Task: estimate the rev-vdW-DF2 result for CF$_3$C(O)O(ads) on O-precovered Ir(111) with an O areal density of 5.8 × 10^14 cm⁻² (periodic surface cell of 1.03 square nanometres).
Answer: net QTAIM charge on the adsorbate -0.49 e, change in surface work function after adsorption 0.14 eV and ω$_{max}$ of the adsorbate (harmonic) 1529 1/cm

Task: estimate the rev-vdW-DF2 result for Al(CH3CH(CH2)CH3)I adsorbed on Al/Cu-terminated θ-CuAl2(101).
Answer: net QTAIM charge on the adsorbate 0.19 e, adsorption-induced work function shift Δφ for a surface area of 1.41 nm² per adsorbate -0.15 eV and ω$_{max}$ of the adsorbate (harmonic) 3000 1/cm

Q: What does r2SCAN+rVV10 give for EtSH adsorbed on fluorinated hexagonal La2O3(0001), with 15.0 F per nm² (coverage 0.83 per nm², intact) (remark: one of several forms of this termination; the surface is metastable, as it has a lower form)?
A: The net atoms-in-molecules (Bader) charge on the adsorbate is 0.08 e and the adsorption-induced vacuum level shift is -0.53 eV.

Task: estimate the rev-vdW-DF2 result for SiH$_2$I adsorbed on the Co/Si-terminated (100) surface of CoSi at an acetylacetonate precoverage of 2.6 nm⁻² (1.56 nm² cell, acac: acetylacetonate).
Answer: net QTAIM charge on the adsorbate 0.03 e, change in surface work function after adsorption -0.18 eV and ω$_{max}$ of the adsorbate (harmonic) 2176 1/cm

Q: What does rev-vdW-DF2 give for NH$_3$(ads) on Br-precovered Mo(321) with an Br areal density of 7.2 × 10^14 cm⁻² (periodic surface cell of 1.11 square nanometres)?
A: The net QTAIM charge on the adsorbate is 0.07 e, the change in surface work function after adsorption is -0.22 eV and the ω$_{max}$ of the adsorbate (harmonic) is 3403 1/cm.

Task: estimate the r2SCAN+rVV10 result for C$_2$H$_4$ adsorbed on aminated monoclinic HfO$_2$(001), with 3.8 bridging NH$_2$ and 3.8 bridging OH per nm² (molecular adsorption, coverage 0.95 nm⁻²) (remark: the surface is metastable, as it has a lower form).
Answer: net atoms-in-molecules (Bader) charge on the adsorbate 0.00 e and adsorption-induced vacuum level shift -0.03 eV

Task: estimate the rev-vdW-DF2 result for Al(CH3)2Cl adsorbed on Al/Ir-terminated IrAl(110) precovered with 7.8 CH3 per nm² (1.02 nm² cell).
Answer: net QTAIM charge on the adsorbate 0.00 e, change in surface work function after adsorption 0.32 eV and ω$_{max}$ of the adsorbate (harmonic) 3019 1/cm

Task: estimate the r2SCAN+rVV10 result for H$_2$O$_2$ adsorbed on α-cristobalite SiO$_2$(101) with 4.9 F per nm² (molecular adsorption, coverage 0.61 nm⁻²).
Answer: net atoms-in-molecules (Bader) charge on the adsorbate 0.01 e and adsorption-induced vacuum level shift -0.35 eV

Task: estimate the r2SCAN+rVV10 result for HNMe2 adsorbed on hydroxylated tetragonal SrTiO3(001), SrO-ended, with 3.3 OH that bridge two Sr and 3.3 lattice OH per nm² (molecular adsorption, coverage 0.83 nm⁻²) (remark: the real surface's reconstruction is left out; the surface is metastable, as it has a lower form).
Answer: net atoms-in-molecules (Bader) charge on the adsorbate -0.02 e and adsorption-induced vacuum level shift -0.17 eV

Q: What does r2SCAN+rVV10 give for Ru(EtCp)2 adsorbed on bare In0.5Ga0.5As(110) (molecular adsorption, coverage 0.51 nm⁻²) (remark: the alloy is an ordered stand-in)?
A: The net atoms-in-molecules (Bader) charge on the adsorbate is 0.01 e and the adsorption-induced vacuum level shift is -0.49 eV.

Task: estimate the r2SCAN+rVV10 result for O$_3$ adsorbed on a bare TaC(100) slab (molecular adsorption, coverage 0.78 nm⁻²) (remark: at best metastable, as a reacted form is lower in r2SCAN+rVV10).
Answer: net atoms-in-molecules (Bader) charge on the adsorbate -1.24 e and Φ(with adsorbate) − Φ(without adsorbate) 0.69 eV

Q: What does r2SCAN+rVV10 give for AlEt3 adsorbed on fluorinated bixbyite In2O3(111), with 3.4 bridging F per nm² (coverage 0.56 per nm², intact) (remark: at best metastable, as a reacted form is lower in r2SCAN+rVV10)?
A: The net atoms-in-molecules (Bader) charge on the adsorbate is 0.32 e and the adsorption-induced vacuum level shift is -0.13 eV.

Task: estimate the rev-vdW-DF2 result for SiH4 adsorbed on Si-terminated PtSi(011) (axes b < a < c) precovered with 3.8 CH2CHCH2 per nm² (1.58 nm² cell).
Answer: net QTAIM charge on the adsorbate 0.00 e, change in surface work function after adsorption 0.01 eV and ω$_{max}$ of the adsorbate (harmonic) 2177 1/cm

Q: What does rev-vdW-DF2 give for SiH2CH3 adsorbed on Si-terminated C54-TiSi2(111) precovered with 8.8 Si per nm² (1.36 nm² cell)?
A: The net QTAIM charge on the adsorbate is 0.29 e, the change in surface work function after adsorption is -0.33 eV and the ω$_{max}$ of the adsorbate (harmonic) is 3021 1/cm.

Q: What does rev-vdW-DF2 give for Ru(CO)$_5$(ads) on O-precovered Ru(0001) with an O areal density of 10.1 × 10^14 cm⁻² (periodic surface cell of 1.59 square nanometres) (remark: an adsorbed state may be short-lived)?
A: The net QTAIM charge on the adsorbate is 0.05 e, the change in surface work function after adsorption is -0.38 eV and the ω$_{max}$ of the adsorbate (harmonic) is 2086 1/cm.

Task: estimate the rev-vdW-DF2 result for H adatom on Al-terminated RuAl(100) at an H precoverage of 13.0 nm⁻² (periodic surface cell of 1.07 square nanometres).
Answer: net QTAIM charge on the adsorbate -0.43 e, change in surface work function after adsorption 0.36 eV and ω$_{max}$ of the adsorbate (harmonic) 1743 1/cm

Q: What does r2SCAN+rVV10 give for NO adsorbed on bare β-Si3N4(0001) (coverage 0.67 per nm², intact) (remark: the surface is metastable, as it has a lower form)?
A: The net atoms-in-molecules (Bader) charge on the adsorbate is -0.60 e, the adsorption-induced vacuum level shift is 0.08 eV and the size of the Hirshfeld-partitioned spin moment on the adsorbed species is 0.02 Bohr magnetons.

Task: estimate the rev-vdW-DF2 result for CH$_3$CCHC(CH$_3$)O* on Al/Cu-terminated η2-CuAl(001), Miller indices in the b < c < a setting.
Answer: net QTAIM charge on the adsorbate -1.78 e, adsorption-induced work function shift Δφ for a surface area of 1.23 nm² per adsorbate -0.25 eV and ω$_{max}$ of the adsorbate (harmonic) 3039 1/cm

Task: estimate the r2SCAN+rVV10 result for NO adsorbed on silicon (100)-(2×1) with one NH$_2$ and one H on every dimer, the NH$_2$ groups lined up on the same side of the row (molecular adsorption, coverage 0.85 nm⁻²) (remark: at best metastable, as a reacted form is lower in r2SCAN+rVV10).
Answer: net atoms-in-molecules (Bader) charge on the adsorbate -0.09 e, adsorption-induced vacuum level shift 0.15 eV and size of the Hirshfeld-partitioned spin moment on the adsorbed species 0.97 Bohr magnetons

Q: What does rev-vdW-DF2 give for SiCl$_4$(ads) on Si-terminated t-WSi$_2$(112) (W precoverage = 18.5 nm⁻²) (periodic surface cell of 1.24 square nanometres) (remark: an adsorbed state may be short-lived; it may split as it lands; the layer is metastable)?
A: The net QTAIM charge on the adsorbate is -0.25 e, the change in surface work function after adsorption is -0.59 eV and the ω$_{max}$ of the adsorbate (harmonic) is 582 1/cm.

Task: estimate the rev-vdW-DF2 result for Al(CH3CH(CH2)CH3)(EtCp) adsorbed on Al-terminated NiAl(100) (remark: an adsorbate's ring lies on the surface, and has nearly left its metal; some starts fell apart, so it may be short-lived).
Answer: net QTAIM charge on the adsorbate -2.34 e, adsorption-induced work function shift Δφ for a surface area of 1.49 nm² per adsorbate -0.01 eV and ω$_{max}$ of the adsorbate (harmonic) 2999 1/cm

Q: What does r2SCAN+rVV10 give for B2H6 adsorbed on bare Pd(111) (coverage 0.95 per nm², intact) (remark: at best metastable, as a reacted form is lower in r2SCAN+rVV10)?
A: The net atoms-in-molecules (Bader) charge on the adsorbate is 0.05 e and the Φ(with adsorbate) − Φ(without adsorbate) is -0.38 eV.

Q: What does rev-vdW-DF2 give for AlCl3 adsorbed on Al-terminated γ-TiAl(110) precovered with 8.8 CH3 per nm² (1.37 nm² cell) (remark: the surface itself rearranges; the layer rearranges into a lower form than its reference; the layer has a lower arrangement that the search missed; the search may have missed a lower arrangement of the layer; may include a further rebuilding of the surface; the layer is metastable)?
A: The net QTAIM charge on the adsorbate is -1.12 e, the change in surface work function after adsorption is 0.44 eV and the ω$_{max}$ of the adsorbate (harmonic) is 431 1/cm.

Q: What does r2SCAN+rVV10 give for TaCl$_5$ on the bare Ta-terminated θ-TaN(0001) surface (molecular adsorption, coverage 1.12 nm⁻²) (remark: partly dissociated, with a bond stretched by over 18%; the surface is metastable, as it has a lower form; at best metastable, as a reacted form is lower in r2SCAN+rVV10)?
A: The net atoms-in-molecules (Bader) charge on the adsorbate is -1.78 e and the Φ(with adsorbate) − Φ(without adsorbate) is 0.00 eV.

Task: estimate the rev-vdW-DF2 result for Rh(PF$_3$)/RhSi(011) (MnP-type, b < a < c setting, Si-terminated) with 12.6 Si/nm² preadsorbed (periodic surface cell of 1.58 square nanometres) (remark: the search may have missed a lower arrangement of the layer).
Answer: net QTAIM charge on the adsorbate -0.56 e, change in surface work function after adsorption 0.10 eV and ω$_{max}$ of the adsorbate (harmonic) 818 1/cm

Q: What does rev-vdW-DF2 give for H2 adsorbed on Si-terminated NiSi2(111) precovered with 13.0 Ni per nm² (1.15 nm² cell)?
A: The net QTAIM charge on the adsorbate is -0.01 e, the change in surface work function after adsorption is -0.20 eV and the ω$_{max}$ of the adsorbate (harmonic) is 3074 1/cm.

Q: What does r2SCAN+rVV10 give for EtOH adsorbed on GaAs(100)-(2×2), ending in As dimers with one H each (coverage 0.78 per nm², intact)?
A: The net atoms-in-molecules (Bader) charge on the adsorbate is -0.04 e and the adsorption-induced vacuum level shift is -0.31 eV.

Task: estimate the rev-vdW-DF2 result for Al(CH$_3$)$_2$Cl on Al-terminated Al$_3$Ta(110) with 15.1 F atoms per nm² preadsorbed (periodic surface cell of 1.4 square nanometres) (remark: the surface itself rearranges; the layer rearranges into a lower form than its reference; the layer has a lower arrangement that the search missed; the search may have missed a lower arrangement of the layer; may include a further rebuilding of the surface).
Answer: net QTAIM charge on the adsorbate 0.11 e, change in surface work function after adsorption -0.75 eV and ω$_{max}$ of the adsorbate (harmonic) 3025 1/cm

Task: estimate the rev-vdW-DF2 result for CH2OH adsorbed on Rh(100).
Answer: net QTAIM charge on the adsorbate -0.06 e, adsorption-induced work function shift Δφ for a surface area of 1.16 nm² per adsorbate -0.38 eV and ω$_{max}$ of the adsorbate (harmonic) 3458 1/cm

Q: What does rev-vdW-DF2 give for OH on Al/Rh-terminated RhAl(110) in the presence of preadsorbed Al(CH$_3$) (5.9 × 10¹⁴ cm⁻²) (periodic surface cell of 1.01 square nanometres) (remark: the surface itself rearranges)?
A: The net QTAIM charge on the adsorbate is -0.86 e, the change in surface work function after adsorption is 0.19 eV and the ω$_{max}$ of the adsorbate (harmonic) is 3707 1/cm.

Task: estimate the r2SCAN+rVV10 result for CoCp(CO)2 adsorbed on a free monolayer of WSe2 (coverage 0.66 per nm², intact).
Answer: net atoms-in-molecules (Bader) charge on the adsorbate -0.01 e and adsorption-induced vacuum level shift -0.37 eV

Q: What does rev-vdW-DF2 give for SiH$_3$N(CH$_3$)$_2$ on Ru/Si-terminated CsCl-type RuSi(110) precovered with 14.4 Si atoms per square nanometre (periodic surface cell of 0.97 square nanometres)?
A: The net QTAIM charge on the adsorbate is 0.04 e, the change in surface work function after adsorption is -0.92 eV and the ω$_{max}$ of the adsorbate (harmonic) is 3007 1/cm.